Calculated properties

Au 4-atom cluster on α-cristobalite SiO2(101) with 4.9 F per square nanometre, lowest-energy structure found, unreacted with the surface / r²SCAN+rVV10 (remark: this method missed its lab check) / binding energy per atom against isolated adatoms (positive if bound): 1.57 eV / energy to detach one atom as an isolated adatom: 2.52 eV / energy per atom relative to the bulk metal: 1.90 eV / binding energy per atom against free atoms (positive if bound): 1.92 eV / energy to split into adsorbed clusters of 2 and 2 atoms: 1.33 eV
the reaction MoCpN(CO)* → MoCp(CO)* + N* on Mo(110) / RPBE//rev-vdW-DF2 (remark: this method puts whole depositions too far uphill; close to its periodic image, so may depend on the cell's size) / reaction energy (each species adsorbed separately): 1.00 eV
Ga-Zn-O in the amorphous phase (Ga:Zn at. ratio 1:2), Zn atom (bonded to 4 O; 3.77 Å from the defect) at an O vacancy (charge 0; the missing O was bonded to 1 Ga and 2 Zn; nearest metals Ga at 1.5 Å, Zn at 1.6 Å, Zn at 2.0 Å, Ga at 3.1 Å and Zn at 3.6 Å) / r²SCAN (remark: such values missed their lab check; a learned potential made the glass) / quadrupole coupling C_Q of ⁶⁷Zn: 25.1 MHz / field-gradient asymmetry η: 0.47
ferroelectric Pca2_1 Hf0.5Zr0.5O2(001) film sandwiched between Mo(110) electrodes under short-circuit conditions, 8 cation layers thick, ordered alloy, bcc Mo strained to match the film, abrupt single-domain model, polarization referenced to cubic fluorite, 1/6 O added per outermost cation at the top interface / RPBE on r²SCAN+rVV10 geometries (remark: not checked against measurements; such voltages were far off in lab checks, mostly with the wrong sign) / built-in voltage (top electron barrier minus bottom, at zero displacement field): -0.09 V